compound; symmetry; system; functional; remark; γ_surf [J/m2]
LaZnSbO; P4/nmm; (100) surface, 8.5 Å film; PET-MAD-S 1.6 (machine-learned potential); -; 0.8
BaTaS3; P63/mmc, #194; (10-10) facet, t_film = 5.9 Å; PBE; doubtful: it includes the strain energy of another functional's geometry; 0.2
In2GaAlSb4; P3m1; (11-20) surface, 8.9 Å film; MACE-MPA-0 (machine-learned potential); -; 0.4
TiSiO4; Cmmm, #65; (010) facet, t_film = 12.5 Å; MACE-MPA-0 (machine-learned potential); -; 0.7
CdHgBe2S4; P3m1, #156; (11-20) facet, t_film = 5.6 Å; PBE+D3(BJ); doubtful: it includes the strain energy of another functional's geometry; 0.5
LaSi2NbO8; I-4m2, #119; (100) facet, t_film = 6.9 Å; SevenNet-0 (machine-learned potential); -; 0.4
WRh3; P63/mmc, #194; (0001) facet, t_film = 4.3 Å; PBE; -; 2.4
InGaAlAs3; Imm2, #44; (010) facet, t_film = 4.1 Å; WC; doubtful: it includes the strain energy of another functional's geometry; 0.6
ScAg2; I4/mmm, #139; (001) facet, t_film = 17.9 Å; PBEsol; doubtful: it includes the strain energy of another functional's geometry; 1.6
CsCl-type LiAg; -; (110) facet, t_film = 13.2 Å; LDA (VWN); doubtful: it includes the strain energy of another functional's geometry; 0.8
GeSiN2O; Cm, #8; (010) facet, t_film = 4.5 Å; RPBE; doubtful: it includes the strain energy of another functional's geometry; 1.8
Ni2AuAg; C2/m, #12; (010) facet, t_film = 8.3 Å; LDA; doubtful: it includes the strain energy of another functional's geometry; 1.9